DFT results

| crystal | space group | system | method | remark | result |
|---|---|---|---|---|---|
| Si3N4 in the amorphous state | - | one Ne atom, lowest-energy site in one cell, centered 2.35 Å from the nearest atom of the pristine glass, shortest contact Ne–N 2.45 Å | PBE0-D3(BJ) on r²SCAN+rVV10 geometries | not checked against measurements; a learned potential made the glass | incorporation energy E_inc (free-gas reference, negative means bound) 0.67 eV |
| AlCl2F adsorbed on the Al-terminated Al3Ta(110) surface | - | - | detailed balance with unit sticking on RPBE//rev-vdW-DF2 | the same calculation in rev-vdW-DF2 missed its lab check on binding energies | log10(k_des/s⁻¹) at 200 °C 0.7; log10(k_des/s⁻¹) at 300 °C 3.5; log10(k_des/s⁻¹) at 400 °C 5.5 |
| clean (0001) surface of ruthenium | - | one impact of a neutral 25 eV Ar atom, perpendicular incidence, nominal impact point 0.1 Å from the topmost Ru, incidence axis 0.10 Å from Ru in the top layer and 1.48 Å from Ru 2.0 Å below that layer, Ts = 0 K, depth zero at the host's topmost atom and increasing into the bulk | r²SCAN molecular dynamics | one trajectory, not a mean | projectile kinetic energy Ek at time 41.8 fs 6.22 eV; projectile kinetic energy Ek at time 53.3 fs 7.01 eV; projectile kinetic energy Ek at time 64.5 fs 7.15 eV; projectile kinetic energy Ek at time 75.5 fs 7.15 eV |
| Ruddlesden-Popper Sr2TiO4 with Sr-site Ba substitution (x = 1/4 per formula unit) | - | SG P4mm, stress = 0, ideal RP axes a ≤ b | DFT (LDA) | the same calculation in PBEsol on the r2SCAN+rVV10 structure missed its lab check | a-axis high-frequency permittivity ε∞ 5.18; high-frequency dielectric constant along b 5.18; optical permittivity ε∞ along c 4.88 |
| Rh(acac)3 adsorbed on Si-terminated MnP-type RhSi(011) (axes b < a < c) | - | acac: acetylacetonate | r²SCAN+rVV10//rev-vdW-DF2 | the same calculation in rev-vdW-DF2 missed its lab check | energy of adsorption (negative = exothermic) -2.10 eV; E_form using solid Rh and CH4, H2O and H2 gases as references 16.53 eV |
| substitutional chlorine impurity (Cl_O) in amorphous InGaZnO4 prepared by melt quenching at 270 K/ps | - | fourfold O site in the pristine host, with Ga at 1.84 Å, Zn at 2.05 and 2.18 Å, and In at 2.14 Å | DD-PBE0 | a learned potential made the glass; not checked against measurements; one site in one model | energy of reaction of ½Cl2 with the oxygen vacancy of charge 0 to give a filled site of charge +1 (Fermi level at the bottom of the conduction band, negative if energetically favourable) -1.00 eV; energy of reaction of ½Cl2 with the oxygen vacancy of charge +2 to give a filled site of charge +1 (Fermi level at the bottom of the conduction band, negative if energetically favourable) -2.97 eV |
| the reaction cyclo[C(CH2CH3)CH2CH2CH2CH2]* → cyclo[C(CH2CH3)CH2CH2CH2CH]* + H* on Ir(111) | - | - | harmonic transition-state theory on rev-vdW-DF2 | this method missed its lab check on barriers | log10 kf(200 °C) in s⁻¹ 10.3; log10 kf(300 °C) in s⁻¹ 10.7; log10 kf(400 °C) in s⁻¹ 11.0; log10 of the site-normalized backward rate constant in s⁻¹ at unit coverages, 300 °C 5.7 |
| otherwise H-covered Si(001)-2×1 | - | reaction SiH3CH3(g) → SiH3* + CH3* (dissociative adsorption) at neighbouring atoms of two dimers in one row (bare Ge and bare Ge), 2.36 nm² cell | r²SCAN+rVV10 | this method missed its lab check on barriers | transition-state energy relative to the adsorbed state 1.16 eV; energy of the transition state above the separated reactants 0.75 eV; activation energy of the reverse reaction 2.64 eV; overall activation energy, largest rise from any state to a later one 1.16 eV |
| intergranular diffusion of Ag along the Σ5 (310)[001] symmetrical tilt boundary in fcc Cu | - | - | RPBE | the same calculation in r2SCAN missed its lab check; may depend on the cell's width | Ea along [001], with any defect formation energy included 1.34 eV; Ea along [1-30], with any defect formation energy included 1.40 eV; activation energy in the easiest direction minus the bulk value -0.22 eV; activation energy of the triple product sδD_gb minus that of bulk diffusion (easiest direction) -0.88 eV |
| reaction Ir(Me-amd)(CO)* → Ir(Me-amd)* + CO* on Si-terminated IrSi(011) (axes b < a < c) | - | Me-amd: N,N'-dimethylacetamidinate | rev-vdW-DF2 | - | length of the breaking Ir-C bond in the transition state 2.56 Å; imaginary frequency of the transition state (magnitude, rigid slab) 141 cm-1; net charge on the adsorbate at the saddle point (Bader partitioning) -1.18 e; ZPE correction to the forward barrier -0.03 eV |
| O(2×1)/Mo(110) with threefold-hollow adsorption at θ_O = 0.5 | - | surface O atom (bonded to 2 Mo, and to Si of the adsorbate; 0.5 Å above the adsorbate-free surface's top heavy atom) beside reacted Si(OEt)4 (split into C6H15O3Si (on Mo and O) and C2H5O (on Mo)), 0.89 nm⁻² coverage | r²SCAN on r²SCAN+rVV10 geometries | other products may be lower | Bader effective charge of oxygen in the ground state -1.44 e; Bader charge on O in the core-hole state, including the charge of the hole -0.89 e |
| gaseous CF2 | - | name: difluorocarbene | ωB97M-V//ωB97X-D3(BJ) | - | change in cation energy upon geometry optimization from the neutral structure -0.86 eV |
| CaAl4 | No. 139 | substitutional Al on the Ca sublattice paired with a single Ca vacancy | DFT-PBEsol | not checked against measurements | binding energy (energy released on pairing) for Ca vacancy and Al on Ca's site -0.02 eV |
| diamond cubic Si | Fd-3m | C on Si's site next to interstitial Co, charge 0, spin 1/2, about C2v symmetry, nucleus: C with 4 Si at 1.97 to 1.99 Å, part of the defect, 3.12 Å from the atom with the most spin | r²SCAN on HSE06 geometries | - | net unpaired spin inside the atomic Voronoi polyhedron -0.025 electrons |
| Sn4Li5Na2 | No. 166 | r2SCAN-optimized geometry | HSE06 + Boltzmann transport with a constant mean free path | the same calculation in r2SCAN missed its lab check; so anisotropic that a polycrystal's value can lie far from the mean; numerically unsure, as it hardly conducts in one direction | 295 K ordinary Hall coeff. (low field, B along a, − for electrons, + for holes) -2.89 ×10⁻¹⁰ m³/C; low-field ordinary Hall coefficient RH at 295 K for B ∥ c -5.35 ×10⁻¹⁰ m³/C; orientationally averaged weak-field ordinary Hall coefficient at 295 K -3.71 ×10⁻¹⁰ m³/C |
| the gas-phase abstraction TiCpCl3 + CH3 → TiCpCl2 + CH3Cl | - | - | transition-state theory with Eckart tunneling on r²SCAN-D4//ωB97X-D3(BJ) | not checked against measurements | common logarithm of the high-pressure limiting rate coefficient in cm³ molecule⁻¹ s⁻¹ at 100 °C -17.3; common logarithm of the high-pressure limiting rate coefficient in cm³ molecule⁻¹ s⁻¹ at 200 °C -16.5; common logarithm of the high-pressure limiting rate coefficient in cm³ molecule⁻¹ s⁻¹ at 300 °C -15.9; common logarithm of the high-pressure limiting rate coefficient in cm³ molecule⁻¹ s⁻¹ at 400 °C -15.5 |